Computed values

When H$_7$LiO$_{16}$S$_4$ (space group P1, #1) is calculated with r2SCAN+rVV10, the theoretical VBM–CBM gap is 6.8 eV. We ran r2SCAN on La$_2$Ni$_3$P$_4$Ru (space group P$\bar{4}$m2, #115) (remark: metallic, and in good metals electrons carry most of the heat) and found that its B/G ratio is 1.86, its longitudinal elastic wave velocity (v$_l$) is 5.83 km/s, its shear sound velocity is 3.26 km/s, its average elastic wave velocity v$_m$ is 3.63 km/s, its T$_{Debye}$ is 431 K and its minimum lattice thermal conductivity κ$_{min}$ is 1.1 W/(m·K).